hydroxylated (0001) surface of α-Al2O3 with OH coverages of 5.1 nm⁻² (terminal) and 5.1 nm⁻² (bridging), surface O atom (bonded to 2 H and Al; donating an H bond to O; 0.1 Å below the adsorbate-free surface's top heavy atom) beside reacted HBr (split into Br (on Al) and H (on O)), adsorbed at a surface density of 0.73 × 10¹⁴ per cm² | HSE06 ΔSCF on r²SCAN+rVV10 geometries (remark: its lab check passed, but had no case like this; other products may be lower) | core-level O 1s binding energy (from the vacuum level of the adsorbate-free surface, calibrated to one measured line) 539.70 eV | core-level O 1s binding-energy shift (relative to the substrate's own line) 3.22 eV
hydroxylated m-HfO2(-111) slab with 2.3 singly coordinated and 2.3 bridge-bonded OH groups per nm² of surface, surface O atom (bonded to 3 Hf, and to S of the adsorbate; 0.7 Å below the adsorbate-free surface's top heavy atom) beside intact adsorbed SOCl2, adsorbed at a surface density of 0.76 × 10¹⁴ per cm² | PBEsol ΔSCF on r²SCAN+rVV10 geometries (remark: its lab check passed, but had no case like this; partly dissociated, with a bond stretched by over 18%; at best metastable, as a reacted form is lower) | core-level O 1s binding energy (from the vacuum level of the adsorbate-free surface, calibrated to one measured line) 537.09 eV | core-level O 1s binding-energy shift (relative to the substrate's own line) 1.74 eV
(101) face of alpha-cristobalite SiO2 carrying 4.9 hydroxyls per square nanometre as single silanols, O atom (in FeHO; bonded to H and Fe; accepting an H bond from O) of the adsorbed product of the step O-Fe(C5H5)* + H2O → O-Fe(OH)* + CpH (earlier: FeCp2 binds at O-H and loses Cp as CpH), adsorbed at a surface density of 0.61 × 10¹⁴ per cm² | PBEsol ΔSCF on r²SCAN+rVV10 geometries (remark: its lab check passed, but had no case like this; the product may have lower forms) | core-level O 1s binding energy (from the vacuum level of the adsorbate-free surface, calibrated to one measured line) 537.20 eV | core-level O 1s binding-energy shift (relative to the substrate's own line) -0.75 eV